Calculated properties

Q: What does r2SCAN+DMFT at 600 K with a fixed double counting give for Ni4RhIn (P3m1) (double counting: fixed, bands: r2scan, kelvin: 600)?
A: The DMFT magnetic-ion character of the band-edge states (lesser of the two edge values, 0 if there is no gap or a broad band defines it) is 0.00 %.

Task: estimate the r2SCAN+rVV10 result for the titanium tin arsenide TiSn2As4 (P-3m1, #164).
Answer: formation energy from the elements -0.17 eV per atom

Task: estimate the r2SCAN meta-GGA result for the (42-1) surface of V4Rh intermetallic (C2/m, #12).
Answer: work function 3.80 eV

Q: What does r2SCAN meta-GGA give for Y2MnCo8Cu (P-6m2)?
A: The shear modulus is 48 GPa and the modulus of elasticity in tension is 129 GPa.

Task: estimate the r2SCAN+rVV10 result for AuGaZrO4 (C2/c).
Answer: formation energy from the elements -2.32 eV per atom

Task: estimate the r2SCAN+U result for the lithium chromium oxide Li2CrO3 (Fddd, #70).
Answer: shear modulus 87 GPa and modulus of elasticity in tension 214 GPa

Q: What does r2SCAN meta-GGA give for Sc3O5 (Pc)?
A: The average volume per atom is 11.6 Å³/atom.

Task: estimate the r2SCAN meta-GGA result for the gadolinium copper oxide GdCuO2 (R-3m, #166).
Answer: average volume per atom 16.0 Å³/atom

Q: What does r2SCAN+rVV10 give for NiRh2Sb3 (C2/m)?
A: The formation energy from the elements is -0.43 eV per atom.

Q: What does r2SCAN meta-GGA give for SbO(AsO4) (P212121)?
A: The magnetization M is 0.00 μ_B/atom.

Task: estimate the r2SCAN meta-GGA result for the platinum titanium germanide Pt2TiGe (Pmm2, #25).
Answer: density 12.54 g/cc, energy above the lowest-energy combination of other phases 96 meV/atom, cohesive energy E_c 5.76 eV per atom and electronic density of states at the Fermi level N(E_F) 0.42 per eV per atom

Task: estimate the r2SCAN+rVV10 result for the gallium tin antimonide GaSn2Sb (I-42d, #122).
Answer: average volume per atom 31.8 Å³/atom

Q: What does r2SCAN meta-GGA give for Ce2H4Se (R-3m, #166) (remark: the magnetic order is undecided)?
A: The maximum local magnetic moment is 0.92 Bohr magnetons.

Task: estimate the r2SCAN+rVV10 result for the (110) surface of chalcopyrite MgSiN2.
Answer: specific surface energy 2.45 J m-2

Q: What does r2SCAN meta-GGA give for AgScMoO5 (C2/m)?
A: The theoretical band gap is 2.11 eV.

Q: What does HSE06+D3 give for ScSnSbS5 (P21/m, #11)?
A: The formation energy from the elements is -0.94 eV per atom.

Q: What does r2SCAN+rVV10 give for AgCu2AsO4 (I4/mcm, #140)?
A: The magnetization M is 0.00 μ_B/atom.

Q: What does r2SCAN meta-GGA give for the strontium technetium oxide Sr3Tc4O12 (R-3m, #166)?
A: The magnetization M is 0.00 μ_B/atom.

Task: estimate the HSE06 hybrid DFT result for Na8MgIn6TiS16 (R-3m, #166).
Answer: magnetization M 0.00 μ_B/atom

Task: estimate the r2SCAN meta-GGA result for CoNi4Rh6Be4Al (P4/mmm, #123) (remark: the magnetic order is undecided).
Answer: magnetization M 0.38 μ_B/atom

Q: What does r2SCAN meta-GGA give for ZrTiFe4 intermetallic (F-43m, #216)?
A: The shear modulus is 85 GPa and the modulus of elasticity in tension is 213 GPa.

Q: What does r2SCAN meta-GGA give for the magnesium tungsten molybdenum nitride MgW2MoN6 (Cmcm, #63)?
A: The average volume per atom is 11.8 Å³/atom.

Task: estimate the DFT (PBEsol) result for the hafnium cobalt hydride Hf2Co2H (Cmce, #64).
Answer: density 12.62 g/cc, energy above the lowest-energy combination of other phases 68 meV/atom and electronic density of states at the Fermi level N(E_F) 0.77 per eV per atom

Task: estimate the HSE06 hybrid DFT result for the magnesium mercury sulfide MgHgS2 (Pna21, #33).
Answer: theoretical smallest valence-to-conduction band separation at the same k-point 2.40 eV and theoretical E_g (with SOC) 2.39 eV

Q: What does r2SCAN meta-GGA give for Au2Ga3Al intermetallic (P4/nmm, #129)?
A: The magnetization M is 0.00 μ_B/atom.

Q: What does r2SCAN+rVV10 give for the cadmium tin arsenide CdSn2As2 (P21, #4)?
A: The formation energy from the elements is -0.12 eV per atom.

Q: What does r2SCAN+rVV10 give for BaHfSeS2 (Pnma, #62)?
A: The formation energy from the elements is -2.07 eV per atom.

Q: What does r2SCAN meta-GGA give for LaCo3Ga2 intermetallic (P6/mmm, #191)?
A: The average volume per atom is 15.8 Å³/atom.

Task: estimate the r2SCAN meta-GGA result for LiCo2Rh (P3m1) (remark: the magnetic order is undecided).
Answer: maximum local magnetic moment 2.04 Bohr magnetons, saturation magnetic polarisation J_s 0.98 T, absolute DOS spin polarization at E_F 58 % and energy gain of the FM state over the most stable alternative spin configuration 2 meV per magnetic atom

Q: What does r2SCAN+rVV10 give for the nickel titanium telluride Ni3TiTe5 (Pm, #6)?
A: The formation energy from the elements is -0.40 eV per atom.

Q: What does r2SCAN meta-GGA give for Cs15NaAu16 intermetallic (Fm-3m, #225)?
A: The density is 7.08 g/cc, the energy above the lowest-energy combination of other phases is 28 meV/atom and the cohesive energy E_c is 2.40 eV per atom.

Task: estimate the r2SCAN meta-GGA result for the lutetium scandium oxide LuScO3 (P63cm, #185).
Answer: magnetization M 0.00 μ_B/atom